Simulation summary

Calculations on CrNb₃S₆ (P6₃22) with DFT-r2SCAN yield a number of electrons in occupied 3d states per Cr atom of 4.8, an occupied Cr 3d band center relative to the Fermi level of -3.18 eV, a number of electrons in occupied 4d states per Nb atom of 4.2, a number of electrons in occupied 3p states per S atom of 4.5 and an occupied S 3p band center relative to the Fermi level of -4.40 eV.

Calculations on LaGa₄ (I4/mmm) with DFT-r2SCAN yield a reflectance at 450 nm of 62 %, a reflectance at 550 nm of 64 %, a reflectance at 633 nm of 64 % and a reflectance at 650 nm of 65 %.

With r²SCAN+U+rVV10, we obtain for C₆H₁₂CaMnO₁₂ (C2/c) an effective mass of electrons along the crystallographic a axis of 1.1 m_e, an electron effective mass me* along the b direction of 1.5 m_e and an effective mass of electrons along the ab-plane normal of 3.8 m_e.

Calculations on Y₆As₂Te₃Se (C2/m) with r²SCAN+rVV10 yield a real dielectric function ε1(633 nm) of 1.9 and an imaginary permittivity ε″ at 633 nm of 4.0.

With DFT-r2SCAN, we obtain for BaSnO₃ (Pnma) a conduction-band effective mass of 0.45 m_e. When BaSnO3 (cubic perovskite, Pm-3m) is measured, the electron mass is 0.36 m_e (film, 7.6e+20 carriers per cm³, heavily n-type doped, nonparabolic band).

With r²SCAN+U+rVV10, we obtain for Tl₂SnVBr₆ (P2₁/c) an average net Bader charge per Tl atom of 0.70 e, an average net Bader charge per Sn atom of 1.22 e, an average net Bader charge per V atom of 1.36 e and an average net Bader charge per Br atom of -0.66 e.

With DFT-r2SCAN, we obtain for LaRuPd₂Ga₄ (R3̄m) a number of electrons in occupied 5d states per La atom of 2.1, an occupied La 5d band center relative to the Fermi level of -1.99 eV, a number of electrons in occupied 4f states per La atom of 0.1, an occupied La 4f band center relative to the Fermi level of -1.34 eV, a number of electrons in occupied 4d states per Ru atom of 7.6 and an occupied Ru 4d band center relative to the Fermi level of -2.37 eV.

With r²SCAN+rVV10, we obtain for InRhI₆ (C2) a number of electrons in occupied 5s states per In atom of 1.1, a centroid of the occupied In 5s PDOS (E_VBM = 0) of -5.81 eV, a number of electrons in occupied 5p states per In atom of 1.7, a number of electrons in occupied 4d states per Rh atom of 8.1, a centroid of the occupied Rh 4d PDOS (E_VBM = 0) of -2.18 eV and a number of electrons in occupied 5p states per I atom of 5.1.

With DFT-r2SCAN, we obtain for AuCrSnS3 (Cmcm) a TN of 76 K, a mean-field ordering temperature of 159 K, a θCW of 109 K, a bandwidth of the spin-wave dispersion of 51 meV and a slowest magnon speed of 2.2 km s⁻¹.

With r²SCAN+rVV10, we obtain for C₁₈H₂₈F₆O₆Zn (P1̄) an E_hull of 205 meV atom⁻¹, a cohesive energy Ec of 4.43 eV atom⁻¹ and a crystal density of 1.65 g cm⁻³.

With r²SCAN+U, we obtain for BiCoF₅ (C2/c) a maximum sphere-projected spin moment of 2.62 Bohr magnetons, a mean spin-splitting energy over the uppermost 1 eV of the occupied bands of 0.055 eV and a mean spin splitting ⟨ΔEs⟩ of the empty bands (lowest 1 eV) of 0.031 eV.

With DFT-r2SCAN, we obtain for VRu2Rh (P4/mmm) an average Bader volume of V of 9.1 Å^3, an average Bader volume of Ru of 14.8 Å^3 and an average Bader volume of Rh of 15.0 Å^3.